DFT results

rhombohedral BaBiO3 [R-3] by HISS -> theoretical band gap 1.51 eV
LuTaN₂O [Pmc2₁, #26] by r2SCAN+rVV10 -> mean electron mass 0.62 electron masses
EuSb₂O₄I [P4/mmm, #123] by DFT (r2SCAN) (remark: without LO-TO splitting) -> top optical phonon 475 cm⁻¹
CO₂ [Ibam, #72] by DFT (r2SCAN) -> lowest optical phonon at the zone centre (negative if imaginary) -190.4 cm⁻¹, mean electronic relative permittivity 3.158, long-wavelength refractive index (mean over directions) 1.777 [observed: CO2 (solid, Pa-3): refractive index = 1.41 (at 589 nm)]
LiCdN [R3m] by PET-OMat-S (machine-learned potential) -> energy of formation -0.22 eV per atom
Pt2Mo-type VNi₂ [Immm, #71], -0.8% biaxial strain parallel to (001) by hybrid DFT (HSE06) -> density of states within about 0.2 eV of the Fermi level 0.580 states/eV per atom, mean Fermi velocity 5.141 10⁵ m/s, energy relative to the unstrained cell 1.852 meV/atom, mean in-plane stress, positive in tension -3.500 GPa
ordered In₀.₅Ga₀.₅N [P-4m2, #115] by DFT-PBEsol -> volume 13.3 Å³ per atom
low cristobalite (SiO₂), (001)-plane biaxial strain: +1%, cell clamped out of plane by hybrid DFT (HSE06) -> mean distance to the nearest neighbour 1.608 Å, shortest distance from O to its first shell of neighbours 1.608 Å, longest distance from O to its first shell of neighbours 1.608 Å